Simulation summary

a-SiO2 with a surface OH coverage of 4.1 per nm², reaction O-H* + Ru(dmbd)(CO)3 → O-Ru(CO)3(dmbd·H)* (Ru(dmbd)(CO)3 = tricarbonyl(2,3-dimethylbutadiene)ruthenium) at a full inhibitor layer of butylphosphonic acid (bound by BuPO3H2 + OH* → PC4H10O3* + H2O; 3.4 per nm²), slab cell with a surface area of 1.45 nm²
functional: HSE06-D3(BJ)//r2SCAN+rVV10
remark: not checked against measurements; from a constrained structure, not a true saddle; one patch of a glass that a learned potential made; the slab has a lower form
transition-state energy (relative to the separated reactants): 4.81 eV
activation barrier (from the adsorbed state): 5.57 eV

amorphous TiO2 with 4.1 OH per nm², reaction [C4H9O3P]H* + MoCl5 → [C4H9O3P]MoCl4* + HCl at a full inhibitor layer of butylphosphonic acid (bound by BuPO3H2 + OH* → PC4H10O3* + H2O; 3.4 per nm²), less one molecule per cell,, 1.46 nm² cell
functional: rev-vdW-DF2//r2SCAN+rVV10
remark: not checked against measurements; from a constrained structure, not a true saddle; one patch of a glass that a learned potential made; the products lie above the transition state; the reference layer relaxed to a lower form
transition-state energy (relative to the separated reactants): -0.56 eV

hydrogenated amorphous silicon carbide (SiC:H) with 42% H (modelled as Si40C44H60), reaction Si-C + H2O → Si-OH + H-C of one molecule with one Si-C bond, at one 1.86 Å bond picked as typical, with the attacked Si bonded to 1 H and 3 C, and the leaving C to 4 Si at angles of 95°, 104° and 109° to the bond
functional: PBE0-D3(BJ) on r2SCAN+rVV10 geometries
remark: barely checked against measurements; the glass is a bond-switching model; probably about 0.2 eV too low, to judge by coupled cluster on molecules
transition-state energy (relative to the free gas and the empty glass): 2.46 eV
activation barrier (from the molecule's lowest state beside the bond): 2.67 eV

a-Al2O3 with a surface OH coverage of 7.2 per nm², reaction O-H* + GaCl3 → O-GaCl2* + HCl at a full inhibitor layer of (dimethylamino)trimethylsilane (bound by SiMe3(NMe2) + H* → SiC3H9* + C2H7N; 2.7 per nm²), slab cell with a surface area of 1.11 nm²
functional: HSE06-D3(BJ)//r2SCAN+rVV10
remark: not checked against measurements; one patch of a glass that a learned potential made; the slab has a lower form
transition-state energy (relative to the separated reactants): -0.14 eV
activation barrier (from the adsorbed state): 1.23 eV
shift of the transition-state energy by the inhibitor (inhibited less uninhibited surface, each at its best site): 0.84 eV
reaction energy (from the separated reactants to the adsorbed products): -0.59 eV
reaction energy (from the separated reactants to the separated products): -0.25 eV

bare TiN(100), reaction ethanedithiol → C2H5S2* + H* (by S-H scission, with the H going to the surface's N; ethanedithiol = 1,2-ethanedithiol), 1.16 nm² cell
functional: r2SCAN+rVV10
remark: this method missed its lab check on barriers
transition-state energy (relative to the separated reactants): -1.06 eV

Pt(111) (clean surface), reaction Ru(tmm)(CO)3 → Ru(tmm)(CO)2* + CO* (Ru(tmm)(CO)3 = tricarbonyl(trimethylenemethane)ruthenium) at a full inhibitor layer of butanethiol (bound by BuSH → C4H9S* + ½ H2; 5.4 per nm²), slab cell with a surface area of 1.67 nm²
functional: rev-vdW-DF2//r2SCAN+rVV10
remark: not checked against measurements; from a constrained structure, not a true saddle
transition-state energy (relative to the separated reactants): 3.59 eV
activation barrier (from the adsorbed state): 3.93 eV
shift of the transition-state energy by the inhibitor (inhibited less uninhibited surface, each at its best site): 6.58 eV

amorphous Si3N4 surface with 4.3 NH2 nm⁻² and 4.3 NH nm⁻², reaction [C4H7O2]* + Hf(NMe2)4 → NMe2* + [C4H7O2]Hf(NMe2)3 (Hf(NMe2)4 = tetrakis(dimethylamido)hafnium) at a full inhibitor layer of butanoic acid (bound by nPrCOOH + NH2* → C4H7O2* + NH3; 4.3 per nm²), slab cell with a surface area of 1.16 nm²
functional: ωB97M-V//r2SCAN+rVV10
remark: not checked against measurements; from a constrained structure, not a true saddle; its edge-sharing tetrahedra may be unusually reactive; one patch of a glass that a learned potential made; the slab has a lower form
transition-state energy (relative to the separated reactants): 3.76 eV
activation barrier (from the adsorbed state): 4.57 eV

W(110) (clean surface), reaction Mo(CO)6 → Mo(CO)5* + CO* at a full inhibitor layer of acetylacetone (enol) (bound by Hacac → C5H7O2* + ½ H2; 2.7 per nm²), slab cell with a surface area of 1.48 nm²
functional: rev-vdW-DF2//r2SCAN+rVV10
remark: not checked against measurements; from a constrained structure, not a true saddle; other bonds change too; the inhibitors move aside, over an unknown barrier; the top may be a constrained point on the way into the layer
transition-state energy (relative to the separated reactants): 1.95 eV
shift of the transition-state energy by the inhibitor (inhibited less uninhibited surface, each at its best site): 6.79 eV